Calculated properties

[DD-r2SCAN] theta-Al2O3 (C2/m), N on O's site, on the O site with 3 Al neighbours at a mean 1.79 Å, net spin 1 μB at charge 0 and 0 μB at charge -1, in a metastable form at charge -1 (remark: such values missed their lab check): photoluminescence linewidth at 0 K for recombination of a conduction-band electron with the defect in charge state 0 = 0.78 eV, free-to-bound emission linewidth at 0 K (hole capture in charge state -1) = 0.77 eV
[DD-r2SCAN] HfZrO4 (Pc), Fe on Hf's site, net spin 6 μB at charge 0 and 5 μB at charge -1 (remark: the same atoms are lower as another defect; the spin is unsure; such values missed their lab check): photoluminescence linewidth at 0 K for recombination of a conduction-band electron with the defect in charge state 0 = 0.56 eV
[r2SCAN] baddeleyite (ZrO2), Nb replacing Zr (NbZr), total magnetization (μB): 0 for q = +1, 1 for q = 0 (remark: the host also self-traps holes; such values missed their lab check): free-to-bound emission linewidth at 0 K (hole capture in charge state 0) = 0.54 eV
[HISS] diamond cubic Si (Fd-3m), Pt on Si's site next to Se on Si's site, net spin 1 μB at charge +1 and 2 μB at charge 0 (remark: the spin is unsure; such values missed their lab check): photoluminescence linewidth at 0 K for recombination of a conduction-band electron with the defect in charge state +1 = 0.12 eV, free-to-bound emission linewidth at 0 K (hole capture in charge state 0) = 0.14 eV
[r2SCAN] C (Fd-3m), W on C's site, net spin 1 μB at charge +1 and 2 μB at charge 0 (remark: such values missed their lab check): photoluminescence linewidth at 0 K for recombination of a conduction-band electron with the defect in charge state +1 = 0.19 eV, free-to-bound emission linewidth at 0 K (hole capture in charge state 0) = 0.15 eV
[r2SCAN] monoclinic HfO2 (P2_1/c, monoclinic), Ti–H complex (Ti(Hf)–H(i)), M_tot = 0 μ_B at q = +1, M_tot = 1 μ_B at q = 0, metastable state at q = +1 (remark: such values missed their lab check): photoluminescence linewidth at 0 K for recombination of a conduction-band electron with the defect in charge state +1 = 0.53 eV
[HISS] α-GaN, Be–Zn complex (BeGa–ZnGa), total magnetization (μB): 1 for q = -1, 0 for q = -2 (remark: the pair isn't bound at some charges; such values missed their lab check): photoluminescence linewidth at 0 K for recombination of a conduction-band electron with the defect in charge state -1 = 0.49 eV, free-to-bound emission linewidth at 0 K (hole capture in charge state -2) = 0.36 eV
[r2SCAN] B1 MgO, Pd replacing Mg (PdMg), total magnetization (μB): 1 for q = +1, 2 for q = 0 (remark: such values missed their lab check): photoluminescence linewidth at 0 K for recombination of a conduction-band electron with the defect in charge state +1 = 0.79 eV
[HSE06] A-type La2O3, C replacing La (CLa), M_tot = 1 μ_B at q = 0, M_tot = 0 μ_B at q = -1, metastable state at q = 0 (remark: it has rearranged away from the named sites; one charge is never the lowest (negative U); one vibration describes it poorly; the host also self-traps holes; such values missed their lab check): free-to-bound emission linewidth at 0 K (hole capture in charge state -1) = 0.54 eV
[HISS] 4H-SiC (P6_3mc, hexagonal), P–vacancy complex (PSi–VSi), at the h site of Si and the k site of Si, spin moment 1 μB in charge state -2 and 0 μB in charge state -3 (remark: such values missed their lab check): free-to-bound emission linewidth at 0 K (hole capture in charge state -3) = 0.45 eV
[DD-r2SCAN] sinoite (Si2N2O), Mn replacing Si (MnSi), total magnetization (μB): 2 for q = +1, 3 for q = 0 (remark: such values missed their lab check): photoluminescence linewidth at 0 K for recombination of a conduction-band electron with the defect in charge state +1 = 0.62 eV
[DD-r2SCAN] rutile (TiO2), Ir replacing Ti (IrTi), total magnetization (μB): 3 for q = +2, 2 for q = +1 (remark: depends on the cell's size; such values missed their lab check): photoluminescence linewidth at 0 K for recombination of a conduction-band electron with the defect in charge state +2 = 0.53 eV
[DD-r2SCAN] monoclinic Ga2O3, Au replacing Ga (AuGa), on Ga bonded to 6 O at 2.00 Å on average, magnetization 1 μB per cell at charge +1 and 0 μB per cell at charge 0 (remark: such values missed their lab check): photoluminescence linewidth at 0 K for recombination of a conduction-band electron with the defect in charge state +1 = 0.60 eV
[DD-r2SCAN] wurtzite AlN (P63mc), interstitial N, net spin 2 μB at charge +1 and 1 μB at charge 0 (remark: such values missed their lab check): photoluminescence linewidth at 0 K for recombination of a conduction-band electron with the defect in charge state +1 = 0.55 eV, free-to-bound emission linewidth at 0 K (hole capture in charge state 0) = 0.66 eV
[DD-r2SCAN] zinc-blende GaSb, Cr replacing Ga (CrGa), total magnetization (μB): 3 for q = 0, 4 for q = -1 (remark: may be a broken-symmetry spin state; such values missed their lab check): photoluminescence linewidth at 0 K for recombination of a conduction-band electron with the defect in charge state 0 = 0.06 eV, free-to-bound emission linewidth at 0 K (hole capture in charge state -1) = 0.06 eV
[HSE06] wurtzite ZnO, Au replacing Zn (AuZn), total magnetization (μB): 1 for q = +2, 0 for q = +1 (remark: such values missed their lab check): photoluminescence linewidth at 0 K for recombination of a conduction-band electron with the defect in charge state +2 = 0.39 eV